DFT results

- H-terminated Si0.5Ge0.5(100)-(2×1) (one H per dimer atom) after adsorption of 19.6 O atoms/nm², removal of one surface atom as GeO(g), lateral cell area of 1.23 nm²: HSE06//r2SCAN+rVV10 (remark: not checked against measurements; a rebuilt layer, which a real surface needn't reach; an upper bound; one random arrangement of the alloy) E_removal (easiest site found, any ligands from the surface) 4.61 eV
- CH2CHCH adspecies on the Al termination of NiAl(100): RPBE//rev-vdW-DF2 (remark: the same calculation in rev-vdW-DF2 missed its lab check) formation energy w.r.t. CH4(g) + H2(g) 2.80 eV
- nitrogen on the oxygen site near the interface of a-SiO2 on a-InGaZnO4, mixed Ga/In/Si coordination (1/1/1), 0.8 Å inside a-InGaZnO4 from interface 1: HSE06 (remark: one site in one model; includes a wider rearrangement of the stack; this method missed its lab check) effective Hubbard correlation energy U of the defect at charge 0 0.45 eV
- isolated slab with 6 metal-atom layers built from bulk ferroelectric Pca21 HfO2 in the (010) orientation, P ∥ c, bare 2×1 slab cell, 2 Y-for-Hf substitution(s) and 1 O vacancy per 53 Å², dopants mid-film: LDA on r2SCAN+rVV10 geometries (remark: not checked against measurements; includes the doped film's leaving its phase) energy to dissolve bixbyite Y2O3 in the host and precipitate monoclinic HfO2 -0.519 eV per Y
- Ti2N in P42/mnm, dissolved Rh, rich limits set by the pure elements or spontaneous vacancies, ignoring other compounds: optB86b-vdW on r2SCAN geometries (remark: not checked against measurements) equilibrium activation energy for diffusion by the interstitial mechanism, relative to its most stable site (Ti-rich limit) 1.76 eV, equilibrium activation energy for diffusion by the interstitial mechanism, relative to its most stable site (N-rich limit) 3.93 eV
- (101)-oriented alpha-cristobalite SiO2 with 4.9 Q3 Si-OH surface sites per nm², band of the Si-O stretch of OH bonded to Si (mixed with the motion of the slab's own bonds; 2 modes per cell) at the reacting site before the step O-HfI3* + NH3 → O-HfI2(NH2)* + HI (earlier: HfI4 binds at O-H and loses I as HI), lateral cell size 1.6 nm²: rev-vdW-DF2 ⟨d⟩ of the stretching bonds 1.629 angstrom
- amorphous oxide of In and Ga in the atomic ratio 3:1, Ga atom (neighbours O at 1.83, 1.84, 1.91 and 1.97 Å; nearest metal Ga at 3.17 Å; 2.04 Å from the defect) at an O vacancy (charge +2; the missing O was bonded to 3 In and 1 Ga; nearest metals Ga at 2.0 Å, In at 2.3 Å, In at 2.7 Å, In at 2.8 Å and In at 3.1 Å): r2SCAN (remark: such values missed their lab check; a learned potential made the glass) ⁷¹Ga quadrupole coupling constant (C_Q) 22.9 MHz, asymmetry parameter of the nuclear quadrupole interaction 0.56
- amorphous SiO2 capacitor with TiN(001) electrodes and 1.7 excess O atoms per nm², F on O's site (2.0 Å into the amorphous SiO2 from the electrode's outer plane; nearest its centre are F at 0.0 Å, Si at 1.6 Å and Ti at 2.2 Å) in a stack: PBEsol on r2SCAN geometries (remark: atoms' shifts narrowly missed their lab check; one small model of the interface) defect-induced Si 2p BE shift in the initial-state approximation (one atom, 1.6 Å from the defect center) 0.36 eV, defect-induced Ti 2p BE shift in the initial-state approximation (one atom, 2.2 Å from the defect center) 0.27 eV, initial-state O 1s core-electron binding energy shift (ΔCEBE) induced by the defect on one atom lying 2.5 Å from its centre, the lower in value of 2 classes at that radius 0.12 eV, defect-induced chemical shift of the oxygen 1s binding energy (initial state, one atom, higher-valued of 2 environments at 2.5 Å from the defect centre) 0.22 eV, defect-induced N 1s BE shift in the initial-state approximation (one atom, 2.6 Å from the defect center) -0.11 eV, initial-state O 1s core-electron binding energy shift (ΔCEBE) induced by the defect on one atom lying 2.7 Å from its centre, the lower in value of 2 classes at that radius -0.11 eV
- Ag diffusion along the Σ3 (111)[1-10] symmetric tilt grain boundary in bcc Mo: PBEsol (remark: the same calculation in r2SCAN missed its lab check) E(substitutional Ag) − E(most stable Ag state there) 0.00 eV, energy of substitutional Ag paired with an Mo-site vacancy, relative to the lowest-energy Ag state there 0.90 eV, energy of interstitial or interstitialcy Ag above the most favourable Ag configuration there 1.07 eV
- amorphous oxide of Ga and Zn in the atomic ratio 1:5, O atom (neighbours Zn at 1.83 Å (which has 4 O), Zn at 1.86 Å (4 O), Zn at 1.91 Å (4 O); 2.74 Å from the defect) at an O vacancy (charge +2; the missing O was bonded to 1 Ga and 2 Zn; nearest metals Ga at 2.4 Å, Zn at 2.7 Å, Zn at 2.7 Å, Zn at 2.7 Å and Zn at 2.8 Å): HSE06 ΔSCF on r2SCAN geometries (remark: not checked against measurements; a learned potential made the glass; without the cell's charged background, about 0.2 eV higher per unit of positive charge) O 1s chemical shift in binding energy, referenced to the average of all O sites in the defect-free film -0.71 eV
- single W adatom on 3% biaxially tensile-strained Cu(110): r2SCAN+rVV10 (remark: not checked against measurements; the adatom is metastable, as it's lower once it enters or rearranges the surface; functionals disagree on its spin) Ea for hopping along the second-fastest diffusion direction 1.711 eV, exchange diffusion barrier with a surface atom 0.124 eV
- transition state of the gas-phase addition MoO2Br2 + SiH3N(CH3)2 → MoO(N(CH3)2)(SiH3O)Br2, singlet-state reaction: ωB97X-D3(BJ) length of the breaking Si–N bond 2.00 angstrom, Si–N Mayer BO (bond being broken) 0.57, bond-forming Mo···N distance 2.15 angstrom, MBO(Mo···N) for the bond being formed 0.63, bond-forming Si···O distance 1.83 angstrom, MBO(Si···O) for the bond being formed 0.66
- HfF4(100) facet, ligand transfer F* + TiCl4 → Cl* + TiFCl3, which hands Cl to a top Hf atom (originally bonded to 6 F; already with 2 Cl in place of as many F), lateral cell area of 1.52 nm²: r2SCAN+rVV10 (remark: other bonds change too) ZPE(separated products) − ZPE(separated reactants) 0.00 eV
- AlN, (Si_Al–Zr_Al) defect complex, most stable geometry for each charge state: HSE06 (remark: not checked against measurements) change in charged-state formation energy at EF = VBM, q = +1, hydrostatic ΔV/V = -1.5% 121 meV, change in charged-state formation energy at EF = VBM, q = +1, hydrostatic ΔV/V = +1.5% -116 meV, formation enthalpy change of the defect in charge state +1 with -2% equibiaxial strain in the (001) plane, Fermi energy at the valence-band edge 236 meV, formation enthalpy change of the defect in charge state +1 with +2% equibiaxial strain in the (001) plane, Fermi energy at the valence-band edge -206 meV, strain-induced shift in formation energy for the lowest-energy defect orientation, uniaxial stress along [100], -1% strain, q = +1, EF = E_VBM 6 meV, strain-induced shift in formation energy for the lowest-energy defect orientation, uniaxial stress along [100], +1% strain, q = +1, EF = E_VBM -69 meV
- ferroelectric orthorhombic HfO2, (La_Hf–H_i) defect complex, charge +1, spin 1/2, about C1 symmetry, nucleus: Hf with 7 O at 2.02 to 2.24 Å, 2.11 Å from the atom with the most spin: HSE06 (remark: a lower, rearranged state exists; the electron may be partly the host's own; the isotropic part lacks core polarization) smallest-magnitude principal value of the ¹⁷⁷Hf hyperfine tensor -23.6 MHz, ¹⁷⁷Hf HFC principal value Aii (second largest in magnitude) -25.3 MHz, hafnium-177 hyperfine interaction tensor eigenvalue farthest from zero -27.3 MHz
- orthorhombic NiSi in Pnma, Sc solute, rich limits from the elemental reference phases or the onset of spontaneous vacancy formation, neglecting secondary compound phases: PBEsol on r2SCAN geometries (remark: the same calculation in r2SCAN missed its lab check; this route is in doubt) Ni-rich equilibrium activation enthalpy of diffusion via V_Ni, with its most stable site as the zero of energy 6.52 eV, activation energy for Ni-vacancy-mediated diffusion at equilibrium under Si-rich conditions, referenced to the most stable site 2.98 eV